| Compound | Space group | Case | Functional | Remark | Result |
|---|---|---|---|---|---|
| FeNi<sub>5</sub>B<sub>4</sub> | C2/m | - | r2SCAN | - | calculated band gap E<sub>g</sub> 0.00 eV |
| NbVO<sub>5</sub> | Pnma | Ir atom occupying a Nb lattice site, on 1 of 4 sublattice sites | PBEsol0 | doubtful: the run may have ended in a false, metastable or unconverged electronic or spin state | calculated largest E<sub>g</sub> near the Fermi energy 0.945 eV; calculated ε(lowest unoccupied) − ε(highest occupied) 0.000 eV |
| RhPdAs | - | thin (10-10)-oriented layer, ~11 Å thick, indexed on the ordered crystal's axes, outermost Pd replaced by Cu | r2SCAN | - | near-Fermi-level density of states (DOS, window half-width ≈ 0.2 eV) 0.410 states/eV per atom |
| Sr<sub>3</sub>VSi<sub>2</sub>O<sub>8</sub> | P-3m1 | neutral vanadium antisite on the Si site, pure-element reservoirs, 42-atom supercell | PBEsol | - | formation energy E<sub>f</sub> 2.01 eV |
| orthorhombic V2TiMoO8 | Cmm2 | - | PET-OMat-S (machine-learned potential) | - | Hill shear modulus 95.41 GPa; Young's modulus E in the Hill approximation 247.9 GPa; ν (Hill average) 0.299; aggregate compressional wave velocity V<sub>P</sub> 8.374 km s⁻¹; speed of sound (shear waves, polycrystal) 4.484 km s⁻¹; Debye temperature from elastic wave velocities 672.5 K |
| BaAs<sub>3</sub> | P2<sub>1</sub>/c | (010) surface, thickness t = 15.7 Å | rev-vdW-DF2 | - | vacuum work function 3.99 eV |
| M-type LuTaO<sub>4</sub> | - | H atom occupying an O lattice site (3-fold site), doped with 12.5% hydrogen | PBEsol | - | total spin magnetic moment of the cell 1 μB; largest on-site spin moment 0.466 μB |
| IrPt8 | I4/mmm | - | r²SCAN+SOC | - | near-Fermi-level density of states (DOS, window half-width ≈ 0.2 eV) 1.585 states/eV per atom |
| double perovskite Bi<sub>2</sub>MnNiO<sub>6</sub> | P2<sub>1</sub>/c | neutral Mn antisite on the Ni site, supercell size: 40 atoms | HSE06 | - | calculated ε(lowest unoccupied) − ε(highest occupied) 0.469 eV; total spin magnetic moment of the cell 23 μB; largest on-site spin moment 4.078 μB |
| Co<sub>5</sub>Ni<sub>2</sub> | - | thin (001)-oriented layer, film thickness ~11 Å, {210}-oriented with respect to the parent cubic axes, Ru in place of the outermost Co | r2SCAN | - | vacuum work function 4.16 eV |
| Sn<sub>3</sub>PtS<sub>8</sub> | P2/m | two-dimensional crystal, thickness 1 layer | r²SCAN+D3(BJ) | - | calculated band gap E<sub>g</sub> 1.86 eV |
| MgZrTiO<sub>5</sub> | Cmc2<sub>1</sub> | - | PBEsol | - | formation energy from the elements -3.16 eV per atom |
| ScCuOS | P4/nmm | (100) surface, thickness t = 7.2 Å | HSE06 | doubtful: the cells may differ in a second way, such as a distortion that only some of them made, so their differences needn't come from the stated change | calculated E<sub>g</sub> (direct) 2.620 eV |
| Ti<sub>2</sub>TaMoS<sub>8</sub> | Imm2 | - | optPBE-vdW | doubtful: it includes the strain energy of another functional's geometry | formation energy from the elements -1.20 eV per atom |
| Mg6In2Ga | P-62m | - | optPBE-vdW | doubtful | near-Fermi-level density of states (DOS, window half-width ≈ 0.4 eV) 0.324 states/eV per atom |
| orthorhombic ZnSiN<sub>2</sub> | Pna2<sub>1</sub> | In atom occupying a Si lattice site, on 1 of 8 sublattice sites | HSE06 | doubtful: the cell isn't fully relaxed | substitution energy E<sub>sub</sub> 6.61 eV |